Calculated properties

RPBE//r2SCAN+rVV10 run on S adsorbed on clean Cu(110), coverage 5.6 nm⁻², cell area 0.72 nm² (remark: r2SCAN+rVV10 missed its lab check on level shifts) finished: work function = 4.93 eV, ΔΦ relative to the unmodified surface = 0.63 eV
ωB97M-V//r2SCAN+rVV10 run on amorphous SiO2 surface with an OH density of 4.1 nm⁻², reaction O-H* + AlMe2(OiPr) → O-AlMe(OiPr)* + CH4 (first ligand exchange), surface supercell of 1.45 nm² (remark: not checked against measurements; includes a rearrangement after desorption; one patch of a glass that a learned potential made; the reference surface relaxed to a lower form) finished: desorption energy of the volatile product = -0.72 eV
B3LYP-D4/C-PCM run on first intermediate formed when water, aided by HF, cleaves the Si-N bond of the silicon nitride model cluster SiF3-N(SiH3)2 in aqueous solution, 3 further explicit waters, etchant at 1 mol/L, associative path; at this point: adduct finished: Si–N(leaving group) distance = 1.730 Å
HSE06 on r2SCAN geometries run on a-In–Ga–Zn–O with cation ratio In:Ga:Zn = 3:2:1, O atom (bonded to 3 In and 1 Zn; 2.67 Å from the defect) at an O vacancy holding one H (charge +1; as H on metal; the missing O was bonded to 3 In and 1 Ga; nearest metals In at 1.9 Å, In at 2.2 Å, In at 2.6 Å, Ga at 2.7 Å and In at 3.8 Å) (remark: such values missed their lab check; a learned potential made the glass) finished: ¹⁷O quadrupole coupling C_Q (eQV_zz/h) = 3.43 MHz
rev-vdW-DF2//r2SCAN+rVV10 run on amorphous Ta2O5 surface with an OH density of 4.7 nm⁻², bis(ethylcyclopentadienyl)ruthenium adsorbed on a full inhibitor layer of butylphosphonic acid (bound by BuPO3H2 + OH* → PC4H10O3* + H2O; 4.7 per nm²), supercell area of 1.27 nm² (remark: not checked against measurements; one patch of a glass that a learned potential made; the slab has a lower form) finished: molecular ΔE_ads (negative for binding) = -0.62 eV
CCSD(T)//ωB97X-D3(BJ) run on the gas-phase dissociation ZnHCl → ZnCl + H (remark: not checked against measurements) finished: bond dissociation energy (BDE) at 0 K = 3.43 eV
ωB97M-V//r2SCAN+rVV10 run on α-AlF3(01-12) with a single AlF3 ad-unit, reaction Al(CO)* + CO(g) → Al(CO)2* at the added Al atom (originally bonded to 5 F), cell area 1.92 nm² (remark: not checked against measurements; a state may be metastable) finished: reaction energy of the ligand uptake step = -0.04 eV
r2SCAN+rVV10 run on HfF4 adsorbate on NH2/NH-terminated β-Si3N4(0001) (6.0 NH2 nm⁻², 6.0 NH nm⁻²), undissociated, 0.67 molecules/nm² finished: adsorbate charge state from Bader charge analysis (net charge, electron gain negative) = -0.18 e, vacuum level shift upon adsorption = 1.07 eV